Calculated properties

Calculations on a surface Ti atom (bonded to 6 Si, and to O of the adsorbate; level with the adsorbate-free surface's top heavy atom) beside reacted N2O (split into N2 (on Ti) and O (on Si and Ti)) on clean C54-TiSi₂(001) (coverage 0.64 × 10¹⁴ cm⁻²) with PBEsol ΔSCF on r²SCAN+rVV10 geometries (remark: its lab check passed, but had no case like this; the thin slab distorts; the surface is metastable, as it has a lower form; other products may be lower) yield a Ti 2p3/2 binding energy shift relative to the substrate peak of 0.73 eV. With PBEsol ΔSCF on r²SCAN+rVV10 geometries, we obtain for a Ti atom (bonded to 4 N) of gaseous tetrakis(diethylamido)titanium (Ti(NEt2)4) (free molecule) (remark: less sure for a transition metal in a compound) an E_B(Ti 2p3/2) − E_B(Ti 2p3/2 of Ti bonded to 4 Cl in gas-phase TiCl₄) of -4.42 eV. With r²SCAN ΔSCF on r²SCAN+rVV10 geometries, we obtain for a surface Ti atom (bonded to 5 N, and to F of the adsorbate; 0.2 Å above the adsorbate-free surface's top heavy atom) beside the adsorbed product of the step MoF6 → MoF5* + F* on clean TiN(100) (coverage 0.86 × 10¹⁴ cm⁻²) (remark: its lab check passed, but had no case like this; the program warned about the relaxation's electronic state; may be in another magnetic state; the product may have lower forms; may include a change of magnetic state) a Ti 2p3/2 binding energy shift relative to the substrate peak of -0.25 eV and a Ti 2p3/2 final-state shift vs. the substrate line of -1.08 eV. With r²SCAN ΔSCF on r²SCAN+rVV10 geometries, we obtain for a surface Ti atom (bonded to 6 O; 1.4 Å below the surface's top heavy atom; one of 6 alike) of clean (101)-oriented anatase-type TiO₂ surface (remark: less sure for a transition metal in a compound) a Ti 2p3/2 binding energy shift relative to the substrate peak of 0.06 eV, an initial-state contribution to the Ti 2p3/2 core-level shift relative to the substrate peak of -0.14 eV and a Ti 2p3/2 final-state shift vs. the substrate line of 0.20 eV. Calculations on a Ti atom (bonded to 4 F, and to 2 O of the surface) of intact adsorbed TiF4 on SiO₂ (amorphous, 4.1 surface OH per nm²) (coverage 0.69 × 10¹⁴ cm⁻²) with PBEsol ΔSCF on r²SCAN+rVV10 geometries (remark: not checked against measurements; one small patch, and a learned potential made the glass; the surface is metastable, as it has a lower form; less sure, as electrons probably drifted into a level that the hole pulls down; less sure for a transition metal in a compound) yield an E_B(Ti 2p3/2) − E_B(Ti 2p3/2 of Ti bonded to 4 F in gas-phase TiF₄) of -1.94 eV. With PBEsol ΔSCF on r²SCAN+rVV10 geometries, we obtain for a Ti atom (bonded to 4 O, and to N of the surface) of intact adsorbed Ti(OiPr)4 on β-Si₃N₄(0001) surface with 6.0 NH₂ and 6.0 NH groups per nm² (coverage 0.67 × 10¹⁴ cm⁻²) (remark: not checked against measurements; less sure, as electrons probably drifted into a level that the hole pulls down; less sure for a transition metal in a compound) a core-level Ti 2p3/2 binding-energy shift (relative to Ti bonded to 4 O in gaseous Ti(OiPr)4) of -1.13 eV. Calculations on a Ti atom (bonded to 4 Cl, and to 3 O of the surface) of intact adsorbed TiCl4 on hydroxylated α-Al₂O₃(0001) slab carrying 15.3 bridging OH groups per square nanometer of surface (coverage 0.73 × 10¹⁴ cm⁻²) with r²SCAN ΔSCF on r²SCAN+rVV10 geometries (remark: not checked against measurements; less sure, as electrons probably drifted into a level that the hole pulls down; less sure for a transition metal in a compound) yield an E_B(Ti 2p3/2) − E_B(Ti 2p3/2 of Ti bonded to 4 Cl in gas-phase TiCl₄) of -2.88 eV and a final-state term of ΔBE(Ti 2p3/2) vs. gas-phase TiCl₄ (reference Ti bonded to 4 Cl) of -1.55 eV. With RPBE ΔSCF on r²SCAN+rVV10 geometries, we obtain for a Ti atom (bonded to 4 Cl, and to 4 Al of the surface) of intact adsorbed TiCl4 on adsorbate-free Al (111) facet (coverage 0.91 × 10¹⁴ cm⁻²) (remark: not checked against measurements; less sure for a transition metal in a compound) a XPS chemical shift of Ti 2p3/2 vs. Ti bonded to 4 Cl in TiCl₄(g) (adsorbate-free surface work function added) of -5.86 eV. Calculations on a Ti atom (in Cl2Ti; bonded to 2 Cl, and to 4 Mo of the surface) of the adsorbed product of the step TiCl3* → TiCl2* + Cl* (earlier: TiCl4 dissociates at its bond to Cl) on adsorbate-free Mo (110) facet (coverage 0.89 × 10¹⁴ cm⁻²) with r²SCAN ΔSCF on r²SCAN+rVV10 geometries (remark: not checked against measurements; the product may have lower forms; less sure for a transition metal in a compound) yield a XPS chemical shift of Ti 2p3/2 vs. Ti bonded to 4 Cl in TiCl₄(g) (adsorbate-free surface work function added) of -6.46 eV, a titanium 2p3/2 chemical shift (initial-state part, relative to titanium bonded to 4 Cl in TiCl₄ vapour, after adding the work function of the surface without adsorbates) of -2.72 eV and a screening contribution to the Ti 2p3/2 binding energy shift with respect to Ti bound to 4 Cl in gaseous TiCl₄, with the work function of the adsorbate-free surface added of -3.74 eV. With HSE06 ΔSCF on r²SCAN+rVV10 geometries, we obtain for a Ti atom (bonded to 3 O and 5 C) of gaseous trimethoxo(pentamethylcyclopentadienyl)titanium (Ti(C5Me5)(OMe)3) (free molecule) (remark: less sure for a transition metal in a compound) an E_B(Ti 2p3/2) − E_B(Ti 2p3/2 of Ti bonded to 4 Cl in gas-phase TiCl₄) of -3.49 eV. Calculations on a Ti atom (in C6H18N3Ti; bonded to 3 N, and to 2 W of the surface) of the adsorbed product of the step Ti(NMe2)4 → Ti(NMe2)3* + NMe2* on adsorbate-free W (110) facet (coverage 0.88 × 10¹⁴ cm⁻²) with r²SCAN ΔSCF on r²SCAN+rVV10 geometries (remark: not checked against measurements; the product may have lower forms; less sure for a transition metal in a compound) yield a core-level Ti 2p3/2 binding-energy shift (relative to Ti bonded to 4 N in gaseous Ti(NMe2)4, after adding the adsorbate-free surface's work function) of -1.33 eV, an initial-state part of the Ti 2p3/2 shift (relative to Ti bonded to 4 N in gaseous Ti(NMe2)4, after adding the adsorbate-free surface's work function) of 1.56 eV and a final-state (screening) part of the Ti 2p3/2 shift (relative to Ti bonded to 4 N in gaseous Ti(NMe2)4, after adding the adsorbate-free surface's work function) of -2.89 eV. With PBEsol ΔSCF on r²SCAN+rVV10 geometries, we obtain for a Ti atom (bonded to 4 N, and to Ir of the surface) of intact adsorbed Ti(NMe2)4 on adsorbate-free Ir (111) facet (coverage 0.98 × 10¹⁴ cm⁻²) (remark: not checked against measurements; less sure for a transition metal in a compound) a core-level Ti 2p3/2 binding-energy shift (relative to Ti bonded to 4 N in gaseous Ti(NMe2)4, after adding the adsorbate-free surface's work function) of 0.38 eV. With HSE06 ΔSCF on r²SCAN+rVV10 geometries, we obtain for a Ti atom (in C6H18N3Ti; bonded to 3 N, and to Si of the surface) of the adsorbed product of the step Si-H* + Ti(NMe2)4 → Si-Ti(NMe2)3* + HNMe2 on Si(100)-(2×1), with one H on each dimer atom (coverage 0.85 per nm²) (remark: not checked against measurements; the product may have lower forms; less sure for a transition metal in a compound) a core-level Ti 2p3/2 binding-energy shift (relative to Ti bonded to 4 N in gaseous Ti(NMe2)4) of -0.44 eV. Calculations on a Ti atom (in Cl3Ti; bonded to 3 Cl, and to Ru of the surface) of the adsorbed product of the step TiCl4 → TiCl3* + Cl* on adsorbate-free Ru (0001) facet (coverage 0.99 × 10¹⁴ cm⁻²) with RPBE ΔSCF on r²SCAN+rVV10 geometries (remark: not checked against measurements; the product may have lower forms; less sure for a transition metal in a compound) yield a XPS chemical shift of Ti 2p3/2 vs. Ti bonded to 4 Cl in TiCl₄(g) (adsorbate-free surface work function added) of -5.18 eV. Calculations on a Ti atom (bonded to 4 Cl, and to O of the surface) of intact adsorbed TiCl4 on clean monoclinic HfO₂(-111) surface (coverage 0.76 × 10¹⁴ cm⁻²) with r²SCAN ΔSCF on r²SCAN+rVV10 geometries (remark: not checked against measurements; less sure, as electrons probably drifted into a level that the hole pulls down; less sure for a transition metal in a compound) yield an E_B(Ti 2p3/2) − E_B(Ti 2p3/2 of Ti bonded to 4 Cl in gas-phase TiCl₄) of -1.53 eV and a final-state term of ΔBE(Ti 2p3/2) vs. gas-phase TiCl₄ (reference Ti bonded to 4 Cl) of -1.46 eV. Calculations on a Ti atom (bonded to 4 Cl, and to 2 O of the surface) of intact adsorbed TiCl4 on pristine surface of amorphous InGaZnO₄ (coverage 0.86 × 10¹⁴ cm⁻²) with HSE06 ΔSCF on r²SCAN+rVV10 geometries (remark: not checked against measurements; one small patch, and a learned potential made the glass; less sure, as electrons probably drifted into a level that the hole pulls down; less sure for a transition metal in a compound) yield an E_B(Ti 2p3/2) − E_B(Ti 2p3/2 of Ti bonded to 4 Cl in gas-phase TiCl₄) of -0.59 eV.